We ran LDA on Pt4Sn3SiS4 [P1] (remark: doubtful: it includes the strain energy of another functional's geometry) and found that its mixing enthalpy with respect to Pca21 PtSiS and Pca21 PtSnS is 31.08 meV atom⁻¹.